Q: What does revPBE+D3(BJ) give for In3GaN3As [Amm2] (+3% shear strain between [001] and [100])?
A: The energy relative to the unstrained cell is 2.454 meV/atom and the shear stress is 1.520 GPa.

Q: What does SevenNet-0 (machine-learned potential) give for Ag$_{11}$CuSn$_{4}$ [No. 6] (-3% biaxial strain in the (001) plane)?
A: The energy relative to the unstrained cell is 5.578 meV/atom and the mean in-plane stress, positive in tension is -1.434 GPa.

Q: What does PBEsol+D3 give for PbGeO3 [Pm-3m] (-2% uniaxial strain along [001])?
A: The energy relative to the unstrained cell is 3.594 meV/atom and the uniaxial stress, positive in tension is -5.178 GPa.

Task: estimate the PBEsol result for cubic perovskite KNbO$_{3}$ (+2% biaxial strain in the (001) plane).
Answer: energy relative to the unstrained cell 13.31 meV/atom and mean in-plane stress, positive in tension 8.341 GPa

Q: What does PBEsol give for InGa$_{2}$N$_{3}$ [No. 8] (-3% uniaxial strain along [010])?
A: The energy relative to the unstrained cell is 8.493 meV/atom and the uniaxial stress, positive in tension is -7.190 GPa.

Q: What does GFN1-xTB (tight binding) give for α-Sn (-1% biaxial strain in the (111) plane)?
A: The energy relative to the unstrained cell is 2.238 meV/atom and the mean in-plane stress, positive in tension is -1.024 GPa.

Task: estimate the PBE result for Al2CS [R3m] (-2% biaxial strain in the (0001) plane).
Answer: energy relative to the unstrained cell 11.09 meV/atom and mean in-plane stress, positive in tension -5.819 GPa

Task: estimate the PET-MAD-S 1.6+D3(BJ) (machine-learned potential) result for thortveitite-type Y$_{2}$Si$_{2}$O$_{7}$ (+1.5% biaxial strain in the (001) plane).
Answer: energy relative to the unstrained cell 3.749 meV/atom and mean in-plane stress, positive in tension 3.067 GPa

Q: What does PBE+D4 give for GaAl [R-3m] (-2% biaxial strain in the (0001) plane) (remark: doubtful: the k-mesh, or the interpolation on it, may be too coarse)?
A: The energy relative to the unstrained cell is 2.277 meV/atom and the mean in-plane stress, positive in tension is 0.604 GPa.

Q: What does EAM (force field) give for Au$_{3}$Pd$_{2}$Cu$_{2}$Al$_{2}$ [No. 156] (+1.5% uniaxial strain along [0001])?
A: The energy relative to the unstrained cell is 1.296 meV/atom and the uniaxial stress, positive in tension is 1.750 GPa.

Task: estimate the MACE-MPA-0 (machine-learned potential) result for a freestanding sheet of HfZrSn$_{2}$Se$_{8}$ (-2.4% uniaxial strain in its plane, at right angles to a shortest lattice vector).
Answer: energy relative to the unstrained cell 3.814 meV/atom and uniaxial stress, positive in tension -1.186 N/m

Task: estimate the PET-OMAD-S (machine-learned potential) result for Au$_{2}$PdIn$_{3}$Sn$_{6}$ [No. 8] (+1.5% biaxial strain in the (100) plane).
Answer: energy relative to the unstrained cell 1.966 meV/atom and mean in-plane stress, positive in tension 0.863 GPa

Task: estimate the PBE result for CdHgSSe [No. 156] (+1.5% uniaxial strain along [11-20], other dimensions held).
Answer: energy relative to the unstrained cell 1.099 meV/atom and uniaxial stress, positive in tension 0.989 GPa

Task: estimate the PET-OMAD-S (machine-learned potential) result for Sc2InN3 [Immm] (+2.25% shear strain between [100] and [010]).
Answer: energy relative to the unstrained cell 2.481 meV/atom and shear stress 3.024 GPa

Q: What does MACE-MPA-0 (machine-learned potential) give for BaMnPBi [No. 139] (-4.5% uniaxial strain along [001], other dimensions held) (remark: not the ground state)?
A: The energy relative to the unstrained cell is 13.98 meV/atom and the uniaxial stress, positive in tension is -3.929 GPa.

Q: What does r2SCAN give for a freestanding sheet of Sb$_{2}$Te$_{3}$ (-2% biaxial strain in its plane)?
A: The energy relative to the unstrained cell is 6.920 meV/atom and the mean in-plane stress, positive in tension is -1.812 N/m.

Q: What does PET-OMAD-S (machine-learned potential) give for Sc$_{2}$In$_{2}$AlN$_{5}$ [No. 160] (-2.25% uniaxial strain along [0001], other dimensions held)?
A: The energy relative to the unstrained cell is 7.224 meV/atom and the uniaxial stress, positive in tension is -9.328 GPa.

Task: estimate the PET-OMat-S (machine-learned potential) result for SiO$_{2}$ [No. 180] (-0.75% uniaxial strain along [1-100]).
Answer: energy relative to the unstrained cell 0.301 meV/atom and uniaxial stress, positive in tension -0.922 GPa

Q: What does PET-OMat-S (machine-learned potential) give for CaCoO$_{2}$ [No. 123] (+1% uniaxial strain along [100])?
A: The energy relative to the unstrained cell is 0.394 meV/atom and the uniaxial stress, positive in tension is 0.981 GPa.

Task: estimate the PBE result for δ-MoN [P63mc] (+2% biaxial strain in the (0001) plane, other dimensions held) (remark: doubtful).
Answer: energy relative to the unstrained cell 16.73 meV/atom

Task: estimate the GFN1-xTB (tight binding) result for HfTi3C3N [R3m] (-1.5% biaxial strain in the (0001) plane, other dimensions held).
Answer: energy relative to the unstrained cell 7.576 meV/atom and mean in-plane stress, positive in tension -9.164 GPa

Task: estimate the PET-OMat-S (machine-learned potential) result for Ru$_{2}$RhNiAl$_{4}$ [No. 166] (-1% uniaxial strain along [0001]).
Answer: energy relative to the unstrained cell 1.223 meV/atom and uniaxial stress, positive in tension -3.032 GPa

Q: What does PBEsol give for HfSnGe$_{2}$O$_{8}$ [No. 35] (+0.75% biaxial strain in the (001) plane)?
A: The energy relative to the unstrained cell is 1.105 meV/atom and the mean in-plane stress, positive in tension is 2.514 GPa.

Task: estimate the PET-OMAD-S (machine-learned potential) result for ordered Mg$_{0.5}$Zn$_{0.5}$O [No. 156] (+3.6% biaxial strain in the (0001) plane).
Answer: energy relative to the unstrained cell 15.55 meV/atom and mean in-plane stress, positive in tension 4.696 GPa